formula, space group, system, theory, remark, result
LiLu2O3H, #71, -, PBEsol+U, -, electron band mass 0.40 m_0
W2IrNi, #25, under uniaxial strain of +1.5% in the [100] direction, r2SCAN+SOC, -, volume 14.2 A^3/atom
ordered K0.25Rb0.75SrBi, #107, biaxially strained by +2.4% in the (001) plane, DFT-r2SCAN, -, volume 48.8 A^3/atom
Li4BaN2, #141, -, PET-OMAD-S (machine-learned potential), -, bulk elastic modulus 51 GPa
Na5CuO4, C2/m, -, r2SCAN-L, -, enthalpy of formation -1.27 eV/atom
Ti2PdTe3Se3, R3, -, rVV10, -, elastic stiffness constant C44 8.41 GPa; ν (Hill average) 0.319; isotropic aggregate VP 2.927 km/s; polycrystalline transverse sound velocity 1.508 km/s; elastic-constant Debye temperature TD 170.8 K
Sc2HfAu, P4/mmm, on the lattice of Sc2HfCu, MACE-MPA-0 (machine-learned potential), without LO-TO splitting, highest-frequency Γ mode without LO–TO splitting 216 1/cm
ordered Si0.25Sn0.75O2, #12, -, PET-OMAD-S (machine-learned potential), without LO-TO splitting, highest-frequency Γ mode without LO–TO splitting 771 1/cm
VRh2Ga, #123, -, DFT-HSE06, -, N(E) within ~0.2 eV of EF 0.480 states/eV per atom; average band velocity magnitude at EF 6.026 10⁵ m/s
B2PAs, P-4m2, "+1.5% biaxial strain in the (100) plane, other dimensions held", DFT-r2SCAN, -, calculated Eg (direct) 1.426 eV
LaIrH6, #166, biaxially strained by -1.2% in the (11-20) plane, DFT-PBEsol, -, calculated Eg (direct) 2.586 eV
ordered TiGe0.5Si1.5, #25, -, DFT (LDA), -, enthalpy of formation -0.45 eV/atom
CaCuSi3, I4mm, -, DFT-PBEsol, -, out-of-plane (c-axis) ρλ product 49.09 10⁻¹⁶ Ω m²
La2Zn2AsSbO2, #99, biaxially strained by +2.4% in the (001) plane, DFT-HSE06, -, out-of-plane strain normal to (001) -2.171 %
Li3Ag, #65, -, N12, -, volume 16.9 A^3/atom
Sn3HfO8, #71, -, PET-OMat-S (machine-learned potential), -, average lattice thermal conductivity at 300 K 21.36 W/m-K; directionally averaged lattice thermal conductivity at 300 K without isotope scattering 21.98 W/m-K